Simulation summary

compound, space group, case, method, remark, formation energy at the VBM for charge state 0 [eV], defect formation energy at mid-gap [eV]
rock-salt PbSe, Fm-3m, "Pt on Pb's site, in the growth that favours it most, with chemical potentials relative to the elements of -0.2 eV for Pt and -0.77 eV for Pb", r²SCAN+rVV10 with HSE06 band edges, not checked against measurements, 1.78, 1.78